First-principles data

V4W3Al (Im-3m)
functional: DFT-r2SCAN
formation energy: -0.2 eV per atom

Ca4Fe9O17 (P1)
functional: r2SCAN+U
density: 4.36 g/cm³
energy above competing phases: 13 meV/atom